{"formula": "(111) surface of iridium with 25% of its fcc hollows occupied by oxygen in a 2×2 superstructure", "case": "surface Ir atom (bonded to H and 9 Ir, and to Si of the adsorbate; 1.1 Å below the adsorbate-free surface's top heavy atom) beside reacted SiH4 (split into SiH2 (on Ir and O) and 2 × H (on Ir)), coverage 0.98 per nm²", "xc": "r2SCAN ΔSCF on r2SCAN+rVV10 geometries", "remark": "its lab check passed, but had no case like this; other products may be lower", "Ir 4f7/2 core-level binding energy relative to EF (calibrated against one experimental peak) [eV]": 60.72, "ΔEB(Ir 4f7/2) relative to the substrate line [eV]": -0.09, "ΔBE_initial(Ir 4f7/2) vs. substrate peak [eV]": -0.43, "relaxation contribution to the Ir 4f7/2 chemical shift with respect to the substrate peak [eV]": 0.34}